DFT results

crystal	space group	case	method	remark	result	observed
Li3VSe4	Imm2	-	DFT-PBEsol	-	D$_{calc}$ 3.288 g/cc; mean nearest-neighbour (NN) spacing 2.363 Å; lattice constant a 6.917 Å; unit-cell parameter b 9.368 Å; unit-cell edge length c 12.09 Å; average Li-site bond length (first coordination sphere) 2.739 Å	-
hexagonal Ni$_3$CeB$_2$	P6/mmm, no. 191	-	DFT-PBEsol	-	D$_{calc}$ 8.432 g/cc; mean nearest-neighbour (NN) spacing 2.227 Å; lattice constant a 5.108 Å; unit-cell edge length c 2.944 Å; ⟨d⟩ from the Ni site to its 4 NNs 2.084 Å	-
orthorhombic Mn$_2$B$_2$Sn	Cmmm, no. 65	-	DFT-PBEsol	-	D$_{calc}$ 8.076 g/cc; mean nearest-neighbour (NN) spacing 2.077 Å; lattice constant a 2.909 Å; unit-cell parameter b 12.41 Å; unit-cell edge length c 2.850 Å; ⟨d⟩ from the Sn site to its 2 NNs 2.640 Å	-
CsAsCl6	F-43m	-	hybrid DFT (HSE06)	-	D$_{calc}$ 2.389 g/cc; mean nearest-neighbour (NN) spacing 2.440 Å; lattice constant a 10.54 Å; ⟨d⟩ from the As site to its 6 NNs 2.254 Å	-
tetragonal V$_3$Te	I$\bar{4}$2m, no. 121	-	DFT (r2SCAN)	-	D$_{calc}$ 7.472 g/cc; mean nearest-neighbour (NN) spacing 2.526 Å; lattice constant a 9.825 Å; unit-cell edge length c 5.165 Å; ⟨d⟩ from the Te site to its 8 NNs 2.653 Å	-
rhombohedral Mg$_2$Pb$_3$Se$_2$Te$_3$	R3m, no. 160	-	DFT (r2SCAN)	-	D$_{calc}$ 6.894 g/cc; mean nearest-neighbour (NN) spacing 2.999 Å; lattice constant a 4.336 Å; unit-cell edge length c 53.74 Å; ⟨d⟩ from the Mg site to its 6 NNs 2.961 Å	-
monoclinic Pd$_2$Co$_3$V	C2/m, no. 12	-	DFT-PBEsol	doubtful	D$_{calc}$ 10.08 g/cc; mean nearest-neighbour (NN) spacing 2.541 Å; lattice constant a 8.142 Å; unit-cell parameter b 3.638 Å; unit-cell edge length c 5.158 Å; cell angle beta (conventional cell) 108.1 degrees	-
LuAg5	C2/m	-	DFT (r2SCAN)	-	D$_{calc}$ 10.61 g/cc; mean nearest-neighbour (NN) spacing 2.931 Å; lattice constant a 9.467 Å; unit-cell parameter b 4.112 Å; unit-cell edge length c 6.040 Å; cell angle beta (conventional cell) 108.0 degrees	-
trigonal Ga$_2$AlN$_2$P	P3m1, no. 156	-	DFT (r2SCAN)	-	D$_{calc}$ 4.559 g/cc; mean nearest-neighbour (NN) spacing 1.992 Å; lattice constant a 3.363 Å; unit-cell edge length c 8.383 Å	-
Ga4Al3P6As	R3m	-	DFT (r2SCAN)	-	D$_{calc}$ 3.561 g/cc; mean nearest-neighbour (NN) spacing 2.368 Å; lattice constant a 3.881 Å; unit-cell edge length c 66.55 Å; ⟨d⟩ from the Ga site to its 4 NNs 2.374 Å	-
monoclinic AuGe$_4$P$_2$	C2/m, no. 12	-	DFT (r2SCAN)	-	D$_{calc}$ 6.561 g/cc; mean nearest-neighbour (NN) spacing 2.408 Å; lattice constant a 13.53 Å; unit-cell parameter b 3.538 Å; unit-cell edge length c 6.267 Å; cell angle beta (conventional cell) 112.0 degrees	-
AsN9	R-3	-	HSE06+D3	-	D$_{calc}$ 2.127 g/cc; mean nearest-neighbour (NN) spacing 1.237 Å; lattice constant a 7.419 Å; unit-cell edge length c 19.75 Å; ⟨d⟩ from the As site to its 3 NNs 1.909 Å	-
PdS5	C2/m	-	DFT-PBEsol	-	D$_{calc}$ 3.884 g/cc; mean nearest-neighbour (NN) spacing 2.177 Å; lattice constant a 7.677 Å; unit-cell parameter b 3.408 Å; unit-cell edge length c 8.760 Å; cell angle beta (conventional cell) 95.64 degrees	-
Pr2Hf2O5S2	I4/mmm	-	DFT-PBEsol	-	D$_{calc}$ 7.057 g/cc; mean nearest-neighbour (NN) spacing 2.257 Å; lattice constant a 3.947 Å; unit-cell edge length c 23.65 Å; ⟨d⟩ from the Hf site to its 5 NNs 2.025 Å	-
tetragonal MoNb$_4$Zr$_4$	I4/mmm, no. 139	-	DFT (r2SCAN)	-	D$_{calc}$ 7.749 g/cc; mean nearest-neighbour (NN) spacing 2.823 Å; lattice constant a 10.32 Å; unit-cell edge length c 3.351 Å; ⟨d⟩ from the Zr site to its 14 NNs 3.178 Å	-
Y2Pt4PbGa	P312	-	DFT (r2SCAN)	-	D$_{calc}$ 12.89 g/cc; mean nearest-neighbour (NN) spacing 2.715 Å; lattice constant a 7.804 Å; unit-cell edge length c 9.048 Å	-
ThBi	Pm-3m	-	DFT-PBEsol	-	D$_{calc}$ 12.48 g/cc; mean nearest-neighbour (NN) spacing 3.366 Å	-
orthorhombic ZrHf$_3$Sb$_4$O$_2$	Amm2, no. 38	-	DFT (r2SCAN)	-	D$_{calc}$ 5.754 g/cc; mean nearest-neighbour (NN) spacing 2.286 Å; lattice constant a 7.787 Å; unit-cell parameter b 7.785 Å; unit-cell edge length c 10.91 Å; ⟨d⟩ from the Sb site to its 4 NNs 2.874 Å	-
monoclinic ZnCdMg$_2$Te$_4$	Pm, no. 6	-	hybrid DFT (HSE06)	-	D$_{calc}$ 4.656 g/cc; mean nearest-neighbour (NN) spacing 2.735 Å; lattice constant a 7.848 Å; unit-cell parameter b 4.522 Å; unit-cell edge length c 7.857 Å; cell angle beta (conventional cell) 109.6 degrees	-
MnNi3Pd	I4mm	-	DFT-PBEsol	-	D$_{calc}$ 9.610 g/cc; mean nearest-neighbour (NN) spacing 2.441 Å; lattice constant a 2.944 Å; unit-cell edge length c 13.46 Å; ⟨d⟩ from the Pd site to its 14 NNs 2.693 Å	-
trigonal MnTiHfPb$_3$O$_9$	P3m1, no. 156	-	DFT (r2SCAN)	-	D$_{calc}$ 9.304 g/cc; mean nearest-neighbour (NN) spacing 2.069 Å; lattice constant a 5.591 Å; unit-cell edge length c 6.901 Å; ⟨d⟩ from the Pb site to its 12 NNs 2.806 Å	-
Zr5PtFe4	P4/mmm	spins alternating (110) planes	DFT-PBEsol	-	D$_{calc}$ 9.178 g/cc; mean nearest-neighbour (NN) spacing 2.724 Å	-
trigonal SbBr$_3$	P$\bar{3}$1m, no. 162	-	r2SCAN+rVV10	-	D$_{calc}$ 4.488 g/cc; mean nearest-neighbour (NN) spacing 2.819 Å; lattice constant a 6.954 Å; unit-cell edge length c 6.388 Å; ⟨d⟩ from the Br site to its 2 NNs 2.819 Å	SbBr3 (phase not stated): density 4.35 g/cm³ (298 K)
monoclinic HfVTiTaS$_8$	P2/m, no. 10	-	r2SCAN+D3(BJ)	-	D$_{calc}$ 4.977 g/cc; mean nearest-neighbour (NN) spacing 2.438 Å; lattice constant a 5.993 Å; unit-cell parameter b 3.449 Å; unit-cell edge length c 11.54 Å; cell angle beta (conventional cell) 90.00 degrees	-
rhombohedral Mg$_3$BeS$_2$Se$_2$	R3m, no. 160	-	DFT (r2SCAN)	-	D$_{calc}$ 2.844 g/cc; mean nearest-neighbour (NN) spacing 2.377 Å; lattice constant a 3.947 Å; unit-cell edge length c 39.46 Å; ⟨d⟩ from the Mg site to its 4 NNs 2.479 Å	-
hexagonal PbHSeBr	P6$_3$mc, no. 186	-	DFT (r2SCAN)	-	D$_{calc}$ 5.353 g/cc; mean nearest-neighbour (NN) spacing 2.173 Å; lattice constant a 5.206 Å; unit-cell edge length c 9.701 Å; ⟨d⟩ from the Pb site to its 13 NNs 3.545 Å	-
cubic FeHf$_3$	Pm$\bar{3}$n, no. 223	-	DFT (r2SCAN)	not the ground state	D$_{calc}$ 12.56 g/cc; mean nearest-neighbour (NN) spacing 2.773 Å; lattice constant a 5.387 Å; ⟨d⟩ from the Hf site to its 14 NNs 3.130 Å	-
tetragonal VNaCsF$_2$Br$_4$	I$\bar{4}$m2, no. 119	-	hybrid DFT (HSE06)	-	D$_{calc}$ 3.418 g/cc; mean nearest-neighbour (NN) spacing 2.503 Å; lattice constant a 7.641 Å; unit-cell edge length c 9.394 Å; ⟨d⟩ from the Na site to its 12 NNs 3.678 Å	-
trigonal Re$_2$NbSe$_2$Te$_4$	P3m1, no. 156	-	r2SCAN+rVV10	-	D$_{calc}$ 8.277 g/cc; mean nearest-neighbour (NN) spacing 2.667 Å; lattice constant a 3.571 Å; unit-cell edge length c 20.60 Å; ⟨d⟩ from the Re site to its 6 NNs 2.687 Å	-
tetragonal Cu$_3$Pt$_4$	I4/mmm, no. 139	-	DFT-PBEsol	-	D$_{calc}$ 17.08 g/cc; mean nearest-neighbour (NN) spacing 2.578 Å; lattice constant a 2.734 Å; unit-cell edge length c 25.25 Å; average Pt-site bond length (first coordination sphere) 2.737 Å	-
rhombohedral Ti$_2$CdC	R$\bar{3}$m, no. 166	-	DFT (r2SCAN)	-	D$_{calc}$ 6.127 g/cc; mean nearest-neighbour (NN) spacing 2.347 Å; lattice constant a 3.092 Å; unit-cell edge length c 21.62 Å; ⟨d⟩ from the Cd site to its 12 NNs 3.072 Å	-
orthorhombic Mn$_2$CrMgB$_4$	Pmmm, no. 47	-	DFT-PBEsol	-	D$_{calc}$ 5.359 g/cc; mean nearest-neighbour (NN) spacing 1.966 Å; lattice constant a 2.849 Å; unit-cell parameter b 2.888 Å; unit-cell edge length c 8.638 Å; ⟨d⟩ from the Mn site to its 6 NNs 2.072 Å	-